{"formula": "hexagonal PtSn", "case": "+1.5% isotropic strain within the (11-20) plane", "xc": "DFT-PBEsol", "density of states within about 0.2 eV of the Fermi level [states/eV per atom]": 0.382, "mean Fermi velocity [10⁵ m/s]": 9.292, "energy relative to the unstrained cell [meV/atom]": 5.069, "mean in-plane stress, positive in tension [GPa]": 2.826}
{"formula": "trigonal ordered Cs1.5Na1.5Bi", "sg": "No. 156", "xc": "hybrid DFT (HSE06)", "energy of formation [eV per atom]": -0.40}
{"formula": "TaIr2", "sg": "Fd-3m", "case": "on the lattice of TaCo2", "xc": "hybrid DFT (HSE06)", "Poisson's ratio (Hill average)": 0.331, "longitudinal speed of sound in a polycrystal [km/s]": 6.342, "transverse speed of sound in a polycrystal [km/s]": 3.188, "elastic Debye temperature [K]": 446.5}
{"formula": "triclinic Sn2TiGe3Se12", "sg": "No. 1", "xc": "MACE-MPA-0 (machine-learned potential)", "shear modulus (Hill average) [GPa]": 7.94, "Young's modulus (Hill average) [GPa]": 19.79, "Poisson's ratio (Hill average)": 0.245, "longitudinal speed of sound in a polycrystal [km/s]": 2.324, "transverse speed of sound in a polycrystal [km/s]": 1.350, "elastic Debye temperature [K]": 142.4}